Pb substituting for Si ($\mathrm{Pb_{Si}}$) in Sc$_{3}$SiC (Pm$\bar{3}$m, no. 221) (1 in 8) was studied in hybrid DFT (HSE06), where its average DOS within approximately ±0.4 eV of the Fermi level equals 0.353 states/eV per atom.

A neutral Si antisite on the Ti site ($\mathrm{Si_{Ti}}$) in ZrTiSi (P31m, no. 157) (27-atom cell) was studied in DFT-PBEsol, where its average DOS within approximately ±0.4 eV of the Fermi level equals 0.680 states/eV per atom.